DFT results

B2 CdY / PBEsol + Boltzmann transport with electron-phonon scattering (remark: the same calculation in r2SCAN missed its lab check on Hall coefficients for a constant mean free path) / ordinary weak-field Hall coefficient at 295 K (negative if electron-like): 1.79 ×10⁻¹⁰ m³/C / phonon-limited Hall mobility at 295 K: 4.4 cm²/(V s)
interstitial F in amorphous In-Ga-Zn-O with an In:Ga:Zn atomic ratio of 3:1:2, at a site where it rests at charge -1 as a fluoride ion, with F bonded to In at 2.26 Å, In at 2.27 Å, In at 2.48 Å, Fermi level at the conduction band minimum, against ½F2 / HSE06 (relaxed in HSE06) (remark: a learned potential made the glass; not checked against measurements; one site in one model; includes a lasting rearrangement of the glass) / formation energy (charge -1): -2.73 eV
a 5-atom Ru cluster on monolayer 1T-PtSe2, unreacted with the surface / r²SCAN+rVV10 (remark: this method missed its lab check; rests on an intact structure that is metastable against reacting with the surface; the flat form isn't level) / energy of the heaped or upright form less the flat-lying form: -0.78 eV
gaseous FeCl2⁺, sextet, cation of: iron dichloride / ωB97X-D3(BJ) / zero-point energy: 0.069 eV
decomposition of SiHF* to SiH* + F* over silicon-terminated C54 TiSi$_{2}$(111) with additional preadsorbed silicon (17.6 atoms/nm²), 1.36 nm² cell / harmonic transition-state theory on r²SCAN+rVV10//rev-vdW-DF2 (remark: the same calculation in rev-vdW-DF2 missed its lab check on clean surfaces' barriers; the surface itself rearranges; the layer rearranges into a lower form than its reference; an adsorbed state may be short-lived; the layer has a lower arrangement that the search missed; the search may have missed a lower arrangement of the layer) / log10 of the backward rate constant in s⁻¹ (300 °C, per site at unit coverages): 3.0
transition state of the gas-phase silylation Ti(N(CH3)2)3Cp + Si2H6 → Ti(N(CH3)2)2(SiH3)Cp + SiH3N(CH3)2, singlet path / ωB97X-D3(BJ) / Si-N distance (forming bond): 1.85 Å / Si-N Mayer bond order (forming bond): 0.74
low-density amorphous InGaZnO$_{4}$ (5.53 g/cm³), O atom (bonded to 2 Ga and 1 Zn; 2.82 Å from the defect) at an O vacancy holding one H (charge -1; as H on metal; the missing O was bonded to 1 In, 1 Ga and 1 Zn; nearest metals Ga at 1.8 Å, Zn at 1.9 Å, In at 2.6 Å, Ga at 2.8 Å and Ga at 3.4 Å) / r2SCAN meta-GGA (remark: such values missed their lab check; a learned potential made the glass; metals trap two of the electrons, and in HSE06 such forms are almost never as stable as charge +1) / quadrupole coupling C_Q of ¹⁷O: 5.60 MHz / field-gradient asymmetry η: 0.38
oxygen vacancy near the a-HfO$_{2}$/a-In$_{2}$O$_{3}$ interface, 1.6 Å into the amorphous In2O3 from interface 2, total charge +1, reaction: H in the O vacancy → the vacancy + H on a nearby anion / HSE06 + transition-state theory with a kT/h prefactor (remark: one path at one site in one model; an end point may not be fully relaxed; the products have a lower arrangement; not checked against measurements) / log10 of the zero-point-corrected reverse rate per second (at 125 °C): 7.6 / log10 of the zero-point-corrected reverse rate per second (at 400 °C): 10.0
molybdenum (Mo) (space group Im$\bar{3}$m, No. 229), W_Mo at the 1/2⟨111⟩ screw dislocation, Burgers vector 1/2⟨111⟩, line along ⟨111⟩, one defect per 8.1 Å of line / RPBE on PBEsol geometries (remark: the same calculation in r2SCAN missed its lab check in other metals; only the best place tried, as it's hardly bound or is repelled) / binding energy to the dislocation (positive if they attract): 0.00 eV
periodic (110) heterostructure of alternating B1-phase MgO and BeO layers, 3 and 1 cation planes in turn, stress-free, space group Pm, pseudocubic axes a ≤ b / r²SCAN+rVV10 (remark: not checked against measurements) / mean polar displacement of Mg along a: 0.029 Å / mean polar displacement of Mg along b: 0.029 Å / mean polar displacement of Mg along c: 0.119 Å / ionic polarization from formal charges: 54.4 μC/cm²
vacancy-compensated La-doped HfO$_{2}$ (monoclinic, P21/c) with 12.5% La on cation sites and 3.12% vacancies on O sites, clamped to the polar phase's (111) plane at +2% biaxial strain, in its own lowest orientation, one quasi-random Hf28La4O62 cell / DFT (PBEsol) (remark: not checked against measurements) / mean static permittivity (at fixed strain): 20.6 / static permittivity normal to the film (at fixed strain, with its long axis at about 55° to the film's normal, its twofold axis at about 55° to the film's normal and the normal within its obtuse angle): 20.9 / mean optical permittivity: 5.02 / lowest principal static permittivity (at fixed strain): 18.1 / middle principal static permittivity (at fixed strain): 20.9 / highest principal static permittivity (at fixed strain): 22.8
imidazole adsorbed on hydroxylated α-Al2O3(0001), with 15.3 bridging OH per nm², coverage 0.73 per nm², intact / r²SCAN+rVV10 (remark: not checked against measurements) / adsorption energy (negative if bound): -0.69 eV
gaseous MoH2F4, name: tetrafluorodihydridomolybdenum / binary-encounter-Bethe (BEB) theory on Hartree-Fock orbitals with an ωB97M-V threshold (remark: not checked against measurements; Hartree-Fock's electronic state may differ from DFT's) / total electron-impact ionization cross section at 200 eV: 7.41 Å² / total electron-impact ionization cross section at 500 eV: 4.94 Å² / total electron-impact ionization cross section at 1000 eV: 3.15 Å²
a single Ru adatom on Cu(111) / RPBE (remark: the same calculation in r2SCAN+rVV10 missed its lab check on barriers) / hopping diffusion barrier in the easiest direction: 0.011 eV
hydroxylated m-HfO$_{2}$(001) with 7.6 bridging OH/nm², band of the O-H stretch of hydrogen-bonded OH bonded to two Hf (3 modes per cell) at the reacting site before the step O-H* + HfCl4 → O-HfCl3* + HCl, 1.1 nm² cell / DFT (PBEsol) (remark: such values missed their lab check in r2SCAN+rVV10) / harmonic wavenumber (intensity-weighted mean): 3150 cm-1
the gas-phase reaction MoCl5 + Si(OH)(OSiH3)3 → Mo(OH)Cl4 + SiCl(OSiH3)3, second reactant: a molecular model of a lone silanol; surface modeled: silica / transition-state theory with Eckart tunneling on r²SCAN-D4//ωB97X-D3(BJ) (remark: not checked against measurements) / log10 of the rate constant in cm³ molecule⁻¹ s⁻¹ (100 °C, high-pressure limit): -24.2 / log10 of the rate constant in cm³ molecule⁻¹ s⁻¹ (200 °C, high-pressure limit): -22.9 / log10 of the rate constant in cm³ molecule⁻¹ s⁻¹ (300 °C, high-pressure limit): -21.9 / log10 of the rate constant in cm³ molecule⁻¹ s⁻¹ (400 °C, high-pressure limit): -21.3
an isolated pair of neutral Li and Mo atoms, lowest electronic state found, head-on collision, by centre-of-mass energy / scalar-relativistic CCSD(T) (remark: not checked against measurements) / distance of closest approach (at 10 eV): 1.242 Å / distance of closest approach (at 30 eV): 0.978 Å / distance of closest approach (at 100 eV): 0.711 Å / distance of closest approach (at 300 eV): 0.501 Å / distance of closest approach (at 1000 eV): 0.3165 Å / distance of closest approach (at 3000 eV): 0.1823 Å
α-quartz silica (space group P3$_{2}$21, No. 154), N–N complex (N$_\text{O}$–N$_\text{O}$), charge +1, spin 1/2, about C1 symmetry, nucleus: O with 2 Si at 1.59 to 1.64 Å, 3.59 Å from the atom with the most spin / PBEsol on HSE06 geometries / isotropic ¹⁷O hyperfine coupling a: -15.1 MHz / axial ¹⁷O hyperfine coupling b (A∥ = a + 2b): -2.45 MHz / quadrupole coupling eQVzz/h of ¹⁷O: -5.28 MHz / net spin on the atom (in its Voronoi cell): 0.016 electrons
Pd adatom on free-standing 1L 1H-MoTe$_{2}$ with one V_Mo point defect / HSE06+rVV10 on r²SCAN+rVV10 geometries (remark: not checked against measurements; leaving the opening costs more) / barrier to pass through the sheet from its deepest site: 3.05 eV
the gas-phase abstraction TiF4 + CH3 → TiF3 + CH3F / ωB97M-V//ωB97X-D3(BJ) (remark: this method missed its lab check on activation energies) / activation enthalpy at 298 K (from separated reactants, doublet path): 116.3 kJ/mol
(Al, Ta) co-doped rutile TiO$_{2}$ with 1 Al and 1 Ta on Ti sites in 8 formula units, lowest arrangement found, (101) film clamped to the lattice of SnO2, space group P1, the ideal rutile cell's axes / DFT (PBEsol) (remark: not checked against measurements; for one orientation of the dopants; undoped rutile TiO2 comes out much too soft; includes local shifts around the defects) / mean polar displacement of Ti along a: 0.063 Å / mean polar displacement of Ti along b: 0.004 Å / mean polar displacement of Ti along c: 0.010 Å
F adatom on Ru(0001), the most weakly bound atom of an adsorbed layer of 10.5 F atoms/nm² (6 per cell), with the others left on the surface, most stable site / rev-vdW-DF2 / vibrational frequency of F in the fixed host (lowest of three modes): 141 cm⁻¹ / vibrational frequency of F in the fixed host (middle of three modes): 170 cm⁻¹ / vibrational frequency of F in the fixed host (highest of three modes): 345 cm⁻¹
the fcc Ir(111) / L12 Al3Sc(111) junction, listed from the bottom up, matched at 13:3 surface cells, strained by up to 1.1%, each crystal's close-packed rows turned from the last one's by 16° / RPBE (remark: the same calculation in r2SCAN missed its lab check; an idealized interface) / work of adhesion (between the lower Ir and the upper Al3Sc): 3.57 J/m²
gas-phase silylation Al(CH3CH(CH3)O)(CH3)2 + Si2H6 → Al(SiH3)(CH3)2 + SiH3OCH(CH3)2 / r²SCAN-D4//ωB97X-D3(BJ) (remark: not checked against measurements; the saddle lies below the separated products) / activation enthalpy at 298 K (from separated reactants, singlet path): 32.2 kJ/mol
gaseous Zr(OMe)⁻, anion of: methoxozirconium / ωB97M-V//ωB97X-D3(BJ) / ground-state spin multiplicity: 3
tungsten (W) (space group Im$\bar{3}$m, No. 229), substitutional Sc solute on the W site at a coherent (112) twin boundary / PBEsol on r²SCAN geometries (remark: not checked against measurements) / segregation energy (on the site nearest the fault plane, negative if bound): 0.031 eV
isolated neutral B–Os atom pair, lowest electronic state found, classical scattering by the repulsive part of the potential, by centre-of-mass energy / scalar-relativistic LDA (remark: not checked against measurements) / momentum-transfer cross section (at 100 eV): 2.45 Å² / momentum-transfer cross section (at 300 eV): 1.47 Å² / momentum-transfer cross section (at 1000 eV): 0.718 Å² / momentum-transfer cross section (at 3000 eV): 0.330 Å²
adsorbed CF$_{2}$ on a hydroxylated wurtzite ZnO(10$\bar{1}$0) slab with 3.0 terminal OH, 3.0 bridging OH and 3.0 H$_{2}$O per square nanometre, coverage 0.75 per nm², intact / rev-vdW-DF2//r²SCAN+rVV10 (remark: not checked against measurements; at best metastable, as a reacted form is lower in r2SCAN+rVV10; a bond of the surface opens) / adsorption energy (negative if bound): -1.72 eV
bond cleavage in adsorbed SiCl$_{3}$OC(CH$_{3}$)(CHC(CH$_{3}$)(O)) yielding the adsorbates SiCl$_{2}$OC(CH$_{3}$)(CHC(CH$_{3}$)(O)) and Cl on the Si-terminated (011) facet of the MnP-type phase of RhSi (cell edges b < a < c) / optB88-vdW//rev-vdW-DF2 (remark: the same calculation in rev-vdW-DF2 missed its lab check; a lower, chelated state may have been missed) / activation barrier from the adsorbed reactant: 0.88 eV
perovskite CaTiO3, (001) film clamped to the lattice of SrMoO3, space group Pmn21, pseudocubic axes a ≤ b, single domain at 0 K and fixed strain / DFT-LDA (remark: the same calculation in r2SCAN+rVV10 missed its lab check; the cell is polar, so this may be a frozen ferroelectric's response; r2SCAN+rVV10 overestimates undoped CaTiO3's permittivity) / lowest principal static permittivity: 33.4 / middle principal static permittivity: 41.9 / highest principal static permittivity: 43.1
monoclinic gallium(III) oxide, N–N complex (N$_\text{O}$–N$_\text{O}$), charge +2, on the O site with 3 Ga at 1.84 to 1.94 Å / r2SCAN meta-GGA (remark: such values missed their lab check, which had only other elements) / initial-state Ga 2p binding-energy shift from the perfect crystal (mean over 2 atoms 2.3 Å from the defect's centre): 0.97 eV / initial-state Ga 2p binding-energy shift from the perfect crystal (mean over 2 atoms 2.5 Å from the defect's centre): 0.92 eV / initial-state Ga 2p binding-energy shift from the perfect crystal (mean over 2 atoms 3.1 Å from the defect's centre): 0.62 eV / initial-state Ga 2p binding-energy shift from the perfect crystal (mean over 2 atoms 3.5 Å from the defect's centre): 1.13 eV
gaseous BMe2(NEtMe), name: (ethylmethylamino)dimethylborane / ωB97M-V//ωB97X-D3(BJ) / vertical ionization energy: 8.83 eV